Calculated properties

Within DFT (PBEsol), ordered Mg0.75Hg0.25S (space group P-43m) is found to have a Voigt-Reuss-Hill Poisson ratio ν_VRH of 0.364, a longitudinal wave speed cL in a polycrystal of 4.752 km s⁻¹, a vt (polycrystal) of 2.196 km s⁻¹ and a Debye temperature from elastic wave velocities of 258.3 K.